Computed values

r2SCAN on HSE06 geometries gives interstitial N in wurtzite GaN in P63mc (charge +2, spin 1/2, about C1 symmetry, nucleus: Ga with 4 N at 1.91 to 1.96 Å, 4.64 Å from the atom with the most spin) a ⁶⁹Ga quadrupole coupling constant of -11.8 MHz and a net unpaired spin inside the atomic Voronoi polyhedron of 0.003 electrons.